Calculated properties

Within HSE06, a Ga dangling bond (backed by three N) with Ge in place of the Ga near the interface of SiO2 on the polar faces of GaN (0.6 Å into the GaN from interface 1, the Ga face, (0001), of GaN against SiO2) (remark: one site in one model; a hybrid's energy for a metal is a doubtful reference; not checked against measurements) is found to have a passivation reaction energy (negative if exothermic) exchanging atoms with Ge and α-Ga (Fermi level at mid-gap of GaN) of 1.24 eV.